a-InGaZnO4 at a low density of 5.24 g/cm³, O atom (bonded to 1 In and 2 Ga; 3.85 Å from the defect) at an O vacancy (charge 0; the missing O was bonded to 2 Ga and 2 Zn; nearest metals Ga at 1.5 Å, Ga at 1.6 Å, Zn at 2.5 Å, Zn at 3.3 Å and Zn at 3.6 Å) by DFT-r2SCAN (remark: not checked against measurements; a learned potential made the glass; with the core hole its sign may differ) → ΔEB(O 1s, initial state) with respect to the pristine-film O average 0.00 eV, change in the atom's initial-state O 1s binding energy on introducing the defect -0.18 eV
Pt2Si in I4/mmm, O_{i} center by LAK + defect scattering theory (remark: not checked against measurements; spin-orbit coupling would change it) → orientationally averaged specific residual resistivity (dilute limit) 15.4 μΩ cm per at.%
free-standing (100) slab of tetragonal (P42/nmc) ZrO2 with 8 cation layers, H2O adsorbed on both surfaces at 2 per 37 Å² each, indexed to lattice parameters 3.6, 3.6 and 5.2 Å by r2SCAN on r2SCAN+rVV10 geometries (remark: the same calculation in r2SCAN+rVV10 missed its lab check; rough, as the bare film leaves this phase) → average adsorption energy E_ads per H2O molecule, referenced to the clean slab (negative if favourable) -1.321 eV
W-site Nb paired with a neighbouring S vacancy in free-standing ML 2H-WS2 by dielectric-dependent range-separated hybrid r2SCAN (remark: a charge is only barely stable) → thermodynamically stable charge state with the Fermi level at mid-gap -1 e, upper limit of the stable charge-state range 1 e, q_min (stable charge states) -1 e
CH3NCH2 adsorbate on the Al/Co-terminated CoAl(110) facet by optB88-vdW//rev-vdW-DF2 (remark: the same calculation in rev-vdW-DF2 missed its lab check) → adsorption energy E_ads (negative = bound) -1.88 eV, formation energy relative to CH4(g), NH3(g) and H2(g) 1.16 eV
gas-phase dissociation SeMe(iPr)⁻ (in loosely held pieces) → Se(iPr) + CH3⁻ by ωB97M-V//ωB97X-D3(BJ) (remark: not checked against measurements; the ion is at best metastable) → 0 K dissociation energy 2.01 eV
solid-state Zr(BH4)4, molecular solid crystallizing in P-43m, primitive cell containing 1 formula unit by r2SCAN+rVV10//rev-vdW-DF2 (remark: the same calculation in rev-vdW-DF2 missed its lab check on differences between like compounds; the crystal has an imaginary mode) → sublimation energy excluding zero-point and thermal contributions 53.8 kJ/mol, heat of sublimation at 298 K 49.6 kJ/mol
OH-terminated α-cristobalite SiO2(101) bearing 4.9 single Si–OH groups per square nanometer, C atom (in C5MoO5; bonded to O and Mo; C-O 1.15 Å, C-Mo 1.96 Å) of the adsorbed product of the step Mo(CO)6 → Mo(CO)5* + CO, coverage = 0.61/nm2 by PBEsol ΔSCF on r2SCAN+rVV10 geometries (remark: not checked against measurements; the product may have lower forms) → core-level C 1s binding-energy shift (relative to C bonded to O and Mo in gaseous hexacarbonylmolybdenum) -1.60 eV
bare TiN(100), tricarbonyl(2,3-dimethylbutadiene)ruthenium adsorbed on a full inhibitor layer of butanal (bound by butanal → C4H7O* + ½ H2; 5.6 per nm²), 1.78 nm² cell, gas at 10 Pa by transition-state theory on optB88-vdW//r2SCAN+rVV10 (remark: not checked against measurements; with estimated vibrations) → log10(equilibrium coverage) of the molecularly adsorbed species at 250 °C, as a fraction of sites and with reactions neglected -7.0
amorphous Si3N4 film surface with NH2 and NH site densities of 4.3 and 4.3 nm⁻², respectively, reaction Mo(CO)6 → MoC6O6(NH2)* (in which the surface's Si-N bond parts, with what it took from the surface in brackets) at a full inhibitor layer of methanesulfonic acid (bound by MeSO3H + NH2* → CH3SO3* + NH3; 3.4 per nm²), less one molecule per cell,, 1.16 nm² supercell, gas pressure 10 Pa by transition-state theory on HSE06-D3(BJ)//r2SCAN+rVV10 (remark: not checked against measurements; its edge-sharing tetrahedra may be unusually reactive; one patch of a glass that a learned potential made; the slab has a lower form; with estimated vibrations) → log10 of the surface reaction rate constant relative to the adsorbed state, k in s⁻¹, T = 250 °C -7.5
amorphous In-Ga-Zn oxide (In:Ga:Zn = 1:3:2), O atom (neighbours Ga at 1.89 Å (which has 3 O), Zn at 1.98 Å (4 O), Zn at 2.06 Å (5 O), Zn at 2.08 Å (5 O); 2.72 Å from the defect) at an O vacancy (charge 0; the missing O was bonded to 3 Ga; nearest metals Ga at 1.4 Å, Ga at 1.6 Å, Ga at 3.3 Å, Zn at 3.3 Å and Zn at 3.3 Å) by HSE06 ΔSCF on r2SCAN geometries (remark: not checked against measurements; a learned potential made the glass) → XPS chemical shift ΔEb of the O 1s level relative to its mean in the defect-free film -0.50 eV
Cu (fcc) sigma-9 (221)[1-10] symmetric tilt boundary containing Al, one impurity atom per 0.77 nm² by DFT-r2SCAN (remark: this method missed its lab check) → energy change on moving the solute from a substitutional site in bulk Cu to the most stable segregation site -0.02 eV